Computed values

With RPBE, we obtain for a CuPt-type Ga2AsSb(11-20) slab (film thickness 8.5 Å) an IP of 4.7 eV.
With r²SCAN, we obtain for LaScAs2O8 in I-4m2 (remark: doubtful: it includes the strain energy of another functional's geometry) a heat of formation of -2.5 eV per atom.
With PBEsol, we obtain for the point defect S_P in MoP in P3m1 (-0.8% biaxial strain in the (0001) plane, 1/18 doping) (remark: doubtful: it includes the strain energy of another functional's geometry) a substitutional energy of 0.4 eV.
With HSE06@PBE, we obtain for a SiSn(11-20) slab in P3m1 (6.4 Å layer with hydrogen surface passivation) an EA of 3.0 eV.